{"compound": "Ag2Pd6Zr3Hf", "space_group": "I4mm, No. 107", "method": "r2SCAN", "density ρ [g cm⁻³]": 10.35, "average nearest-neighbor distance ⟨d_NN⟩ [angstrom]": 2.804, "a [angstrom]": 4.904, "c-axis lattice parameter [angstrom]": 17.43, "average nearest-neighbor distance around Hf (CN = 10) [angstrom]": 2.846, "average nearest-neighbor distance around Zr (CN = 10) [angstrom]": 2.862}
{"compound": "ZrLiNO", "space_group": "P-6m2, No. 187", "method": "RPA@r2SCAN", "enthalpy of formation [eV/atom]": -2.2}